wurtzite aluminum nitride (P6_3mc), Zn-on-Al substitution, charge +1, spin 1, about Cs symmetry, nucleus: Al with 4 N at 1.88 to 1.89 Å, 3.74 Å from the atom with the most spin, mean of 2 alike
functional: r2SCAN on HSE06 geometries
quadrupole coupling constant CQ(²⁷Al): -1.88 MHz
atomic spin population (Voronoi partitioning): 0.004 electrons